Computed values

1. vacancy of As in free-standing monolayer arsenene (buckled honeycomb): DFT-HSE06 (remark: such sites, shapes and spins missed their lab check) net spin moment (charge +1) 0.0 μB, net spin moment (charge 0) 1 μB, net spin moment (charge -1) 2 μB
2. Sc + SH dissociation channel of the isolated Sc(SH) molecule: ωB97M-V//ωB97X-D3(BJ) (remark: not checked against measurements; a ground state's spin is unsure; spin-contaminated) bond dissociation energy at 0 K 3.20 eV
3. amorphous InGaZnO4 of low density (5.24 g/cm³), O atom (bonded to 2 In and 1 Zn; 2.79 Å from the defect) at an O vacancy holding one H (charge -1; as H on metal; the missing O was bonded to 1 In, 2 Ga and 1 Zn; nearest metals Zn at 1.6 Å, In at 2.0 Å, Ga at 2.3 Å, In at 3.2 Å and Ga at 3.4 Å): DFT-r2SCAN (remark: not checked against measurements; a learned potential made the glass; it may ionize in a larger cell; metals trap two of the electrons, and in HSE06 such forms are almost never as stable as charge +1; without the cell's charged background, about 0.2 eV higher per unit of positive charge; with the core hole its sign may differ) initial-state O 1s binding-energy shift (relative to its element's mean in the defect-free film) -0.45 eV, initial-state O 1s binding-energy shift (relative to the same atom without the defect) -0.18 eV
4. gas-phase reaction Al(N(CH3)2)2(EtCp) → Al(cyclo[C(CH2)CHCHCHCH])(N(CH3)2)2 + CH3: RPBE//PBE0-D3(BJ) (remark: not checked against measurements) reaction enthalpy at 298 K 248.5 kJ/mol
5. gas-phase reaction InEt3 → InHEt2 + C2H4: transition-state theory on ωB97M(2)//PBE0-D3(BJ) (remark: not checked against measurements) log10 of the high-pressure rate constant in s⁻¹ (200 °C) -3.9, log10 of the high-pressure rate constant in s⁻¹ (300 °C) -1.0, log10 of the high-pressure rate constant in s⁻¹ (400 °C) 1.1
6. base-centered orthorhombic (BCO) TiNi, axes a < c < b: PBEsol + Boltzmann transport with electron-phonon scattering (remark: the same calculation in r2SCAN missed its lab check) phonon-limited resistivity at 295 K (along a) 28.3 μΩ cm, phonon-limited resistivity at 295 K (along b) 36.9 μΩ cm, phonon-limited resistivity at 295 K (along c) 33.9 μΩ cm, phonon-limited resistivity at 295 K (from the conductivity's mean over directions) 32.7 μΩ cm, electron mean free path at 295 K, as ρλ over the phonon-limited resistivity 6.23 nm
7. gas-phase electron-impact dissociative ionization e + BBr$_3$(CO) → BBr$_3$⁺ + CO + 2e: PBE0-D3(BJ)//ωB97X-D3(BJ) (remark: not checked against measurements) thermochemical threshold energy at 0 K 10.46 eV
8. B substituting for Si at the coincidence interface of C54 TiSi2(001) with Si-terminated 3C-SiC(111), one solute atom per 0.59 nm², matched at 3:7 surface cells, rotated by 10.7°, SiC strained by 1.6% and 1%, with a the shortest axis and c the longest: DFT-r2SCAN (remark: this method missed its lab check; an idealized interface, with no sites tried inside the SiC; includes a transfer of charge that parted faces wouldn't have) Rice-Wang change in the work of separation per solute atom (negative if embrittling) (solute on the SiC fracture surface) -0.46 eV, change in the work of separation per area (solute on the SiC fracture surface) -0.12 J/m²